Q: What does HSE06+D3(BJ) give for monoclinic PtTeSe4 (C2/m)?
A: The density of states within about 0.2 eV of the Fermi level is 0.234 states/eV per atom.

Q: What does PBEsol give for a (0001) slab of CaY3 intermetallic (approximately 11 Å in thickness, {0001}-oriented with respect to the parent hexagonal axes)?
A: The lattice constant a is 7.266 Å, the mean distance to the nearest neighbour is 3.476 Å and the height between the outermost atoms is 8.800 Å.

Task: estimate the r²SCAN+SOC result for magnesium incorporated on the cadmium sublattice (site 4 of 6) in rhombohedral cadmium mercury selenide Cd6HgSe7 (R3m) (substitution level 1/18) (remark: doubtful: it includes the strain energy of another functional's geometry).
Answer: substitution energy -1.4 eV

Q: What does r2SCAN give for TaTi9Rh6 (Cm) (far pair)?
A: The shortest distance between the two Ta atoms is 5.300 Å.